Computed values

Ru in P63/mmc, ordered alloy with copper at a site fraction x = 1/16 on the ruthenium sublattice, cell formula Ru15Cu, SG P-6m2, charge 0, tensile axis [0001], other σ_ij = 0 by PBEsol => true tensile stress (at 1% tensile strain) 5.29 GPa, true tensile stress (at 2.5% tensile strain) 12.7 GPa, true tensile stress (at 5% tensile strain) 23.3 GPa, true tensile stress (at 7.5% tensile strain) 31.5 GPa, true tensile stress (at 10% tensile strain) 35.2 GPa, true tensile stress (at 12.5% tensile strain) 35.9 GPa